Computed values

In3IrMg3 (No. 194)
functional: r2SCAN
main component Vzz of the EFG tensor at Ir: -7.09 ×10²¹ V/m²
η of the EFG at Ir: 0.00

SbP5O14 (No. 62), N_O center, site 8d at 0.12 0.5 0.68, in the growth that favours it most
functional: r2SCAN with HSE06 band edges
remark: further charges may be stable
formation energy ΔEf with the Fermi level at the center of the bandgap: 0.62 eV

GdAl3(BO3)4 (R32)
functional: r2SCAN + SOC
magneto-crystalline anisotropy energy density K_MCA: -0.086 MJ/m³
MAE: -0.098 meV per magnetic atom

OsAc3Br3 (No. 11), 189Os Mössbauer parameters
functional: r2SCAN+rVV10
quadrupole coupling eQV_zz at the Os site: 10.44 mm/s
main component Vzz of the EFG tensor at Os: 14.7 ×10²¹ V/m²
η of the EFG at Os: 0.74

SrTeSe3 (No. 62), V_Se center, site 4c at 0.47 0.25 0.12
functional: DD-RSH-CAM
remark: further charges may be stable
(2+/0) transition level above the valence band: 0.13 eV
(2+/0) transition level below the conduction band: 0.15 eV

Y3AuC2 (P63/mmc)
functional: r2SCAN
main component Vzz of the EFG tensor at Au: 8.99 ×10²¹ V/m²
η of the EFG at Au: 0.00
size of the Au NMR quadrupolar coupling CQ: 119 MHz
highest Au NQR frequency: 59.5 MHz

hexagonal Pd2Si(10-10)/bcc Nb(110) interface
functional: r2SCAN+rVV10
work per unit area to separate the interface into two free surfaces: 3.81 J m⁻²
shortest film–substrate distance: 2.56 angstrom
work function difference (Pd2Si minus Nb): 0.12 eV

Ni6YSi4 (No. 187)
functional: r2SCAN
lowest plasmon energy: 18.37 eV
width of the energy range where the principal components of Re ε differ in sign: 0.00 eV